Computed values

* Be2ZnSe3 (Cc), +2.4% (001) biaxial strain: hybrid DFT (HSE06) theoretical minimum direct band gap 3.703 eV